{"formula": "Zr solute atom in the [001]-tilt Σ5 (210) symmetric grain boundary of bcc Mo", "case": "substitutional at a Mo site 2.3 Å from the GB plane, one solute per 0.89 nm²", "xc": "r2SCAN", "remark": "this method missed its lab check", "segregation energy from a substitutional site in bulk Mo (negative if bound) [eV]": -0.11}
{"formula": "isolated Rh adatom on the bare RuAl(110) surface", "xc": "transition-state theory on RPBE with rev-vdW-DF2's prefactor", "remark": "the same calculation in r2SCAN+rVV10 missed its lab check on barriers", "rate per path of hopping in the easiest direction (25 °C) [s⁻¹]": 22000, "rate per path of hopping in the easiest direction (100 °C) [s⁻¹]": 770000, "rate per path of hopping in the easiest direction (250 °C) [s⁻¹]": 4.4e+07, "rate per path of hopping in the easiest direction (400 °C) [s⁻¹]": 4.2e+08}
{"formula": "amorphous multicomponent oxide with In, Ga and Zn cations in a mole ratio of 5:1:3", "case": "O atom (bonded to 2 In and 2 Zn at 1.91 to 2.25 Å), pristine, quenched model 4", "xc": "r2SCAN", "remark": "such values missed their lab check; a learned potential made the glass", "quadrupole coupling C_Q of ¹⁷O [MHz]": -2.37, "field-gradient asymmetry η": 0.81}
{"formula": "N₂H₄/a-SiO₂ with 4.1 surface Si-CH₃ groups per nm²", "case": "molecularly adsorbed at 0.69 per nm²", "xc": "r²SCAN+rVV10", "remark": "one small patch, and a learned potential made the glass", "net Bader charge on the adsorbate [e]": 0.01, "vacuum level shift on adsorption [eV]": 0.29}
{"formula": "H interstitial in amorphous In-Zn-O (In:Zn = 1:3)", "case": "4 sites averaged, local shell In1Zn2", "xc": "HSE06", "remark": "a learned potential made the glass; probably too shallow; leaves out levels buried in the valence band; some of its traps are shallow in r2SCAN, and may ionise in a larger cell", "filled Kohn-Sham level of H relative to the conduction band minimum (charge -1) [eV]": -1.59}
{"formula": "wurtzite AlN with 2.08% Hf on the cation sublattice and 2.08% C on the anion sublattice", "case": "fully relaxed Al₄₇HfCN₄₇ supercell, one special quasi-random structure", "xc": "LDA", "remark": "the same calculation in HSE06 missed its lab check", "calculated band gap (counting any defect levels) [eV]": 3.79}
{"formula": "Si(AsH₂)(SiH₃)(OH)–SiH₃ molecule in water", "case": "prior to attack on the bond marked by the dash", "xc": "B3LYP-D4/C-PCM", "Si-Si distance (bond to the leaving group) [Å]": 2.354}
{"formula": "(100) surface of HfF₄ with one extra HfF₄ unit", "case": "reaction Hf* + 4 F* + 2 Hhfac(g) → HfF2(hfac)2(g) + 2 HF(g) at the added Hf atom (originally bonded to 6 F), in-plane supercell area: 1.52 nm2", "xc": "HSE06-D3(BJ)//r²SCAN+rVV10", "remark": "r2SCAN+rVV10 missed its lab check on which materials etch", "overall reaction energy per atom removed [eV]": 1.25}
{"formula": "rutile cell of 8 TiO₂ formula units with substitution of 1 Ba for Ti and 2 F for O", "case": "zero-stress geometry, most favorable configuration found, SG Imm2, directions from the ideal rutile cell, a ≤ b", "xc": "r²SCAN+rVV10", "remark": "not checked against measurements; the rutile cell is partly reconstructed; undoped rutile TiO2 comes out much too soft; includes local shifts around the defects", "mean polar displacement of Ti along a [Å]": 0.014, "mean polar displacement of Ti along b [Å]": 0.014, "mean polar displacement of Ti along c [Å]": 0.000, "ionic polarization from formal charges [μC/cm²]": 7.9}
{"formula": "gaseous MnF4⁻", "case": "quintet, anion of: manganese tetrafluoride", "xc": "ωB97X-D3(BJ)", "Hirshfeld charge on the Mn atom [e]": 0.44, "Hirshfeld charge on each F atom [e]": -0.36, "Hirshfeld spin population on the Mn atom": 3.68, "Hirshfeld spin population on each F atom": 0.08}
{"formula": "P42/nmc tetragonal Hf₀.₅Zr₀.₅O₂, Ca on 9.38% of cation sites, compensating O vacancies on 4.69% of O sites", "case": "fully relaxed Zr₁₅Hf₁₄Ca₃O₆₁ supercell, one special quasi-random structure", "xc": "r2SCAN", "remark": "the same calculation in r2SCAN+rVV10 missed its lab check; a more distorted form of the stress-free polar phase is lower; the tetragonal cell is distorted, and is tetragonal only on average; nearer to cubic than to tetragonal", "energy relative to the polar Pca21 phase [meV per formula unit]": -75.8}
{"formula": "clean α-Al₂O₃(0001)", "case": "reaction Al* + 3 HCl(g) + CO(g) → Al vacancy holding 3 H + AlCl3(CO)(g) at a top Al atom (originally bonded to 3 O), in-plane supercell area: 1.37 nm2", "xc": "RPBE//r²SCAN+rVV10", "remark": "not checked against measurements", "overall reaction energy per atom removed [eV]": -1.64}
{"formula": "isolated neutral Cd–Ba atom pair", "case": "best candidate found for the electronic ground state", "xc": "scalar-relativistic r²SCAN", "energy of the next electron configuration found above the lowest (3 Å apart) [eV]": 0.36, "energy of the next electron configuration found above the lowest (3.25 Å apart) [eV]": 0.05, "energy of the next electron configuration found above the lowest (3.5 Å apart) [eV]": 0.11}
{"formula": "bare TiN(100) surface", "case": "reaction Ru(tmm)(CO)3 → Ru(tmm)(CO)2* + CO* (Ru(tmm)(CO)3 = tricarbonyl(trimethylenemethane)ruthenium) at a full inhibitor layer of hexanethiol (bound by HexSH → C6H13S* + ½ H2; 5.6 per nm²), less one molecule per cell,, lateral cell area 1.78 nm², under 10 Pa of gas", "xc": "transition-state theory on r²SCAN+rVV10", "remark": "not checked against measurements; a higher saddle may lie on the way; from a constrained structure, not a true saddle; its electronic state is in doubt; with estimated vibrations", "log10 of the prefactor of the reaction from the adsorbed state in s⁻¹ (250 °C)": 11.3, "log10 of the rate constant of the reaction from the adsorbed state in s⁻¹ (250 °C)": -10.0}
{"formula": "slab model of the orthorhombic Pca21 ZrO₂ (111) surface (free-standing, 5 cation layers)", "case": "polar c axis, +3% in-plane biaxial strain, 1 OH⁻ on the P+ face and 1 H⁺ on the P− face per 49 Å²", "xc": "r²SCAN+rVV10", "remark": "not checked against measurements", "mean cation Bader charge in cation layer 1 (counted from the polarization's positive face) [e]": 2.65, "mean cation Bader charge in cation layer 2 (counted from the polarization's positive face) [e]": 2.68, "mean cation Bader charge in cation layer 3 (counted from the polarization's positive face) [e]": 2.68, "mean cation Bader charge in cation layer 4 (counted from the polarization's positive face) [e]": 2.68, "mean cation Bader charge in cation layer 5 (counted from the polarization's positive face) [e]": 2.65}
{"formula": "gas-phase dissociation MoCpCl2 → MoCl2 + Cp", "xc": "r²SCAN-D4//ωB97X-D3(BJ)", "remark": "not checked against measurements", "bond dissociation energy at 0 K [eV]": 3.67}
{"formula": "CH₃C(C)C(CH₂)(CH₃)O(a) → CH₃C(C)C(CH)(CH₃)O(a) + H(a) on the Ru(0001) facet", "xc": "rev-vdW-DF2", "remark": "this method missed its lab check", "activation barrier from the adsorbed reactant [eV]": 0.59}
{"formula": "the gas-phase dissociation AsOCl2 → AsCl2 + O", "xc": "CCSD(T)//ωB97X-D3(BJ)", "remark": "not checked against measurements", "bond dissociation energy at 0 K [eV]": 3.31}
{"formula": "Tm-doped polar orthorhombic ZrO₂ (Pca2₁) with Tm on 12.5% of cation sites and charge-compensating vacancies on 3.12% of O sites", "case": "fully relaxed Zr₂₈Tm₄O₆₂ supercell, one special quasi-random structure", "xc": "r²SCAN+rVV10", "mean Born effective charge of Tm [e]": 3.91, "mean Born effective charge of Zr [e]": 5.33, "mean Born effective charge of O [e]": -2.66}
{"formula": "the reaction Ir(C2H4)2(Cp)* + H* → Ir(C2H4)2* + CpH* on Ir(211)", "xc": "harmonic transition-state theory on r²SCAN+rVV10//rev-vdW-DF2", "remark": "the same calculation in rev-vdW-DF2 missed its lab check on barriers; the path may rise further; a lower path, on which other bonds change too, may exist; only an estimate, as no saddle converged", "log10 of the forward rate constant in s⁻¹ (200 °C, per site at unit coverages)": 3.5, "log10 of the forward rate constant in s⁻¹ (300 °C, per site at unit coverages)": 5.3, "log10 of the forward rate constant in s⁻¹ (400 °C, per site at unit coverages)": 6.5, "log10 of the backward rate constant in s⁻¹ (300 °C, per site at unit coverages)": -11.1}
{"formula": "surface reaction Al(CH₃)₂F* → Al(CH₃)₂* + F* on the Al-terminated γ-TiAl(110) surface", "xc": "r²SCAN+rVV10//rev-vdW-DF2", "remark": "this method puts whole depositions too far uphill; the slab's lower magnetic state isn't used", "reaction energy (each species adsorbed separately) [eV]": 0.74}
{"formula": "a-HfO₂ with a surface OH coverage of 6.7 per nm²", "case": "reaction HfI4 → HfI4* (between the inhibitors) at a full inhibitor layer of (dimethylamino)trimethylsilane (bound by SiMe3(NMe2) + H* → SiC3H9* + C2H7N; 2.5 per nm²), less one molecule per cell,, lateral cell area 1.19 nm², under 10 Pa of gas", "xc": "transition-state theory on HSE06-D3(BJ)//r²SCAN+rVV10", "remark": "not checked against measurements; a higher saddle may lie on the way; a lower path may exist; from a constrained structure, not a true saddle; one patch of a glass that a learned potential made; the product can fall back, so it assumes a further step that takes 1 s; the top may be a constrained point on the way into the layer; with estimated vibrations", "log10 of the net rate per site in s⁻¹, ignoring competing reactions (150 °C)": 2.3, "log10 of the net rate per site in s⁻¹, ignoring competing reactions (250 °C)": 3.8, "log10 of the net rate per site in s⁻¹, ignoring competing reactions (350 °C)": 3.9}
{"formula": "clean TiO₂ anatase (101)", "case": "ordered monolayer of the thiol C11H22S (R-SH → RS* + H*, R = undec-10-enyl, H* on a surface anion), coverage 3.45 molecules nm⁻², 2 per surface cell", "xc": "BEEF-vdW on rev-vdW-DF2 geometries", "remark": "this kind of calculation missed its lab check; such changes were mostly too negative; protons moved, so the layer isn't quite the equation's product", "change in work function on coating (the step in the vacuum level, with no band bending) [eV]": -1.35}
{"formula": "ligand-exchange pathway from WF₆ + SiCl₄ to WClF₅ + SiCl₃F in the gas phase", "xc": "transition-state theory with Eckart tunneling on ωB97M-V//ωB97X-D3(BJ)", "remark": "not checked against measurements", "log10 of the reaction probability per collision (100 °C, high-pressure limit)": -24.1, "log10 of the reaction probability per collision (200 °C, high-pressure limit)": -20.1, "log10 of the reaction probability per collision (300 °C, high-pressure limit)": -17.5, "log10 of the reaction probability per collision (400 °C, high-pressure limit)": -15.6}